Calculated properties

At the MS0 level, C substituting for N (next to 1 Cr, 1 Ti and 4 W) in TiWCr2N2 (P4mm) (1 in 8) shows a density of states within about 0.4 eV of the Fermi energy of 0.392 states/eV per atom. At the HSE12s level, monoclinic Li4SeO5 (001) (C2/c) (3.9 Å film) shows an electron affinity χ of 1.7 eV. According to DFT (r2SCAN), neutral Hf_Ti in cubic Cr4TiHf (F-43m) (24-atom cell) has an average outward displacement of the defect's nearest neighbors of 0.017 Å and a largest atomic shift in the host crystal of 0.021 Å. According to MACE-MPA-0+D3(BJ) (machine-learned potential), monoclinic MgGeO3 (P2_1/m) has a Hill-averaged shear modulus GH of 33.31 GPa, a Young's modulus E in the Hill approximation of 84.98 GPa and an isotropic Poisson ratio (VRH) of 0.275. At the r2SCAN+rVV10 level, Al_W in 2H-WTe2 (1 in 8) shows a unit-cell edge length a of 3.561 Å, a c of 14.37 Å, a mean dopant-site bond length (CN = 6) of 2.760 Å and a change in cell volume per atom of 2.401 %. At the DFT (PBEsol) level, a neutral Ca vacancy in Ca2LaAgF8 (I4/mmm) (24-atom cell) shows a total magnetic moment per cell of 2 μB and a maximum local spin moment of 0.554 μB. According to HSE12, a neutral P vacancy (9-fold site) in CaRu6P4 (P-6m2) (33-atom cell) has a density of states within about 0.4 eV of the Fermi energy of 0.396 states/eV per atom. At the DFT (r2SCAN) level, cubic Pd2P (111) (Fm-3m) (13.0 Å film) (remark: doubtful) shows a density of states within about 0.2 eV of the Fermi energy of 0.601 states/eV per atom. According to DFT (r2SCAN), a slab model of the (001) surface of Pt4YGe (about 14 Å thick (on the ordered crystal's own axes), with Lu for the outermost Y) has a work function φ of 4.1 eV. At the PET-OMAD-S (machine-learned potential) level, neutral V_Ga (5-fold site) in tetragonal Ga3ZnAu4Y2 (P-4m2) (30-atom cell, from the pure elements) shows a defect formation enthalpy ΔHf of 1.5 eV. At the r2SCAN+rVV10 level, NbNi2Te2Se (P-1) shows a density of states within about 0.4 eV of the Fermi energy of 0.556 states/eV per atom. At the DFT (PBEsol) level, orthorhombic In2PSb (110) (Amm2) (9.1 Å film) shows a calculated band gap Eg of 0.0 eV.